{"compound": "one Se atom on free-standing monolayer h-BN with a four-atom hole (one N and its three neighbours)", "method": "r2SCAN+rVV10", "remark": "r2SCAN+rVV10 missed the one such barrier measured; bonds of the sheet break open; the top is no saddle, but the path's highest minimum", "E(TS) − E(sheet) − E(free atom) for passage through the sheet [eV]": -6.02, "transition-state energy for passing through, relative to an adatom on the pristine sheet [eV]": -5.57}
{"compound": "Mn adatom on porous free-standing graphene lacking one six-atom ring, the 6 dangling-bond edge atoms each capped by one H", "method": "r2SCAN+rVV10", "remark": "this method missed its lab check; the highest hop lies on one face, not in the crossing", "saddle-point energy for passing through, measured from the free-atom limit [eV]": 0.75, "energy change on moving one Mn atom from the bulk to the transition state for crossing the sheet [eV]": 4.20, "energy relative to an adatom on the pristine sheet at the transition state for passing through [eV]": 1.16}
{"compound": "one Sc atom on a free-standing octahedral (1T) PtS2 monolayer missing one S atom from the upper face and a nearest S atom from the lower face", "method": "rev-vdW-DF2 on r2SCAN+rVV10 geometries", "remark": "the same calculation in r2SCAN+rVV10 missed its lab check; the empty opening is metastable", "saddle-point energy for passing through, measured from the free-atom limit [eV]": -5.93, "energy relative to an adatom on the pristine sheet at the transition state for passing through [eV]": -1.58}
{"compound": "one Si atom on free-standing monolayer 1H-MoS2 with two S vacancies, one in each face and as close as they can be", "method": "rev-vdW-DF2 on r2SCAN+rVV10 geometries", "remark": "r2SCAN+rVV10 missed the one such barrier measured; bonds of the sheet break open; partly strain, at r2SCAN+rVV10's lattice constant", "E(TS) − E(sheet) − E(free atom) for passage through the sheet [eV]": -1.38}
{"compound": "one H atom on free-standing graphene with a divacancy whose 4 rim atoms are replaced by N and O in turn", "method": "r2SCAN+rVV10", "remark": "not checked against measurements; roughly relaxed, and needn't be a minimum or a saddle", "energy at the narrowest point of the widest pore, relative to the free atom [eV]": -1.95}